Computed values

[HSE06+D3(BJ)//r²SCAN+rVV10] a 4-atom Al cluster on α-cristobalite SiO2(101) with 4.9 single silanols per nm², unreacted with the surface (remark: the same calculation in r2SCAN+rVV10 missed its lab check; may include a change of the surface itself; rests on an intact structure that is metastable against reacting with the surface; the flat form isn't level): energy of the heaped or upright form less the flat-lying form = -0.06 eV
[r²SCAN+rVV10] a 5-atom Mn cluster on TiN(111), with a full layer of NH in the places of the next N, unreacted with the surface (remark: this method missed its lab check; a larger cell may hold a lower, longer shape; rests on an intact structure that is metastable against reacting with the surface; an idealized termination): energy of the heaped or upright form less the flat-lying form = -0.07 eV